Simulation summary

When 3C-SiC (-1% [001] uniaxial strain) is calculated with PET-OMAD-S (machine-learned potential), the strain-induced change in total energy is 0.934 meV atom⁻¹ and the uniaxial tensile stress (negative in compression) is -2.901 GPa. We ran PET-OMat-S (machine-learned potential) on fluorite CdF2 [Fm-3m] (+1.5% biaxial strain in the (001) plane) and found that its strain-induced change in total energy is 3.211 meV atom⁻¹ and its mean in-plane normal stress in the tension-positive convention is 2.499 GPa. We ran PET-MAD-S 1.6 (machine-learned potential) on LiScS2 [R-3m] (+0.75% uniaxial strain along [1-100]) and found that its strain-induced change in total energy is 0.382 meV atom⁻¹ and its uniaxial tensile stress (negative in compression) is 0.913 GPa. We ran PET-OMat-S (machine-learned potential) on tetragonal Al1 Ga1 N2 [P4/mmm, no. 123] (biaxially strained by -2.4% in the (001) plane) and found that its strain-induced change in total energy is 13.27 meV atom⁻¹ and its mean in-plane normal stress in the tension-positive convention is -10.60 GPa. We ran revTPSS on rutile SnO₂ [P4₂/mnm, no. 136] (-3% (001) biaxial strain, out-of-plane dimension fixed) and found that its strain-induced change in total energy is 33.79 meV atom⁻¹ and its mean in-plane normal stress in the tension-positive convention is -13.95 GPa. When antifluorite Mg₂Si (uniaxially strained by +3% along [001], zero transverse strain) is calculated with PBE, the strain-induced change in total energy is 6.742 meV atom⁻¹ and the uniaxial tensile stress (negative in compression) is 3.283 GPa. When tetragonal Cd1 Ti2 [I4/mmm, no. 139] (biaxially strained by -0.8% in the (001) plane) is calculated with MACE-MPA-0 (machine-learned potential), the strain-induced change in total energy is 1.010 meV atom⁻¹ and the mean in-plane normal stress in the tension-positive convention is -1.131 GPa. When trigonal Mg2 N2 Sr1 [P-3m1, no. 164] (biaxially strained by -0.8% in the (0001) plane) is calculated with PET-OMAD-S (machine-learned potential), the strain-induced change in total energy is 1.259 meV atom⁻¹ and the mean in-plane normal stress in the tension-positive convention is -1.800 GPa.